DFT (LDA) predicts that Zr_{Hf} (next to 6 N) in trigonal CHf3N2 [#164] (+0.8% (0001) biaxial strain ({111} of the parent cubic lattice), 16.7% Zr-doped) has an electronic density of states near the Fermi level (within about 0.4 eV) of 0.276 states/eV per atom.
MS2 gives As_{Cu} (q = 0) in tetragonal As2Cu2Sr [#139] (calculated in a cell of 25 atoms) an electronic density of states near the Fermi level (within about 0.4 eV) of 0.316 states/eV per atom.
DFT (LDA) predicts that Va_{Fe} (q = 0) in tetragonal FeNi6Pt [#123] (calculated in a cell of 32 atoms) has an electronic density of states near the Fermi level (within about 0.4 eV) of 1.326 states/eV per atom, an electron spin polarization in an energy window around EF of -45.12 %, a total spin magnetic moment of the cell of 23.16 μB and a largest local spin magnetic moment μ_spin of 2.776 μB.
DFT-r2SCAN gives Zr_{Hf} (site 2 of 2) in orthorhombic Hf3Si8W [#38] (1 out of 12) (remark: doubtful: the cells may differ in a second way, such as a distortion that only some of them made, so their differences needn't come from the stated change) an electronic density of states near the Fermi level (within about 0.4 eV) of 0.339 states/eV per atom.
DFT-PBEsol gives Sn_{Al} (12-fold site) in monoclinic Al2Pt3Zn3 [#6] (1 out of 8) an electronic density of states near the Fermi level (within about 0.4 eV) of 0.295 states/eV per atom.
PW91 predicts that In [Im-3m] has an electronic density of states near the Fermi level (within about 0.4 eV) of 0.473 states/eV per atom.
DFT-r2SCAN predicts that monoclinic Ag5CuSn2 [#6] (at a (001) biaxial strain of +0.8%, indices referred to the ordered structure's axes) has an electronic density of states near the Fermi level (within about 0.4 eV) of 0.255 states/eV per atom.
DFT-PBE gives Mn_{Co} in tetragonal CoFeTi2 [#123] (doped with 12.5% manganese) an electronic density of states near the Fermi level (within about 0.4 eV) of 0.666 states/eV per atom, an electron spin polarization in an energy window around EF of 36.01 %, a total spin magnetic moment of the cell of 5.636 μB and a largest local spin magnetic moment μ_spin of 0.826 μB.
DFT-PBEsol gives FeCoP [P-62m] (remark: doubtful: the average over energy may be far from the value at the Fermi level itself, and can even change the other way) an electronic density of states near the Fermi level (within about 0.4 eV) of 0.669 states/eV per atom and an electron spin polarization in an energy window around EF of -53.50 %.
DFT-PBE predicts that Ag_{Co} in tetragonal CoNi2S4 [#141] (1 out of 4) has an electronic density of states near the Fermi level (within about 0.4 eV) of 0.571 states/eV per atom.
PBE+D3(BJ) predicts that PtSTe [P-3m1] has an electronic density of states near the Fermi level (within about 0.4 eV) of 0.421 states/eV per atom.
DFT-PBEsol gives orthorhombic Co3Fe2Pt [#25] an electronic density of states near the Fermi level (within about 0.4 eV) of 1.139 states/eV per atom, an electron spin polarization in an energy window around EF of -41.08 % and a largest local spin magnetic moment μ_spin of 2.628 μB.